monoclinic (P21/c) HfO2 with Ni on 3.12% of the cation sites and compensating vacancies on 1.56% of the O sites, stress-free, one quasi-random Hf31NiO63 cell by HSE06 on r2SCAN+rVV10 geometries (remark: not checked against measurements) => energy relative to the polar Pca21 phase -63.7 meV per formula unit
cation-anion co-doped Hf0.5Zr0.5O2 (V on 12.5% of metal sites, N on 6.25% of anion sites) in the antipolar orthorhombic Pbca phase, 0 GPa, Hf14Zr14V4O60N4 quasirandom supercell, single configuration by r2SCAN (remark: not checked against measurements) => energy relative to the polar Pca21 phase 32.3 meV per formula unit
antipolar Pbca-Hf0.5Zr0.5O2 with 12.5% of the host cations replaced by gadolinium and 3.12% of the oxygen sites left vacant to compensate, 0 GPa, Hf14Zr14Gd4O62 quasirandom supercell, single configuration by r2SCAN+rVV10 (remark: not checked against measurements) => energy relative to the polar Pca21 phase -1.7 meV per formula unit
Al/Ta co-doped orthorhombic Pbcn Hf0.5Zr0.5O2 with 3.12% Al and 3.12% Ta on the cation sites, 0 GPa, Hf15Zr15AlTaO64 quasirandom supercell, single configuration by r2SCAN (remark: not checked against measurements) => energy relative to the polar Pca21 phase 22.2 meV per formula unit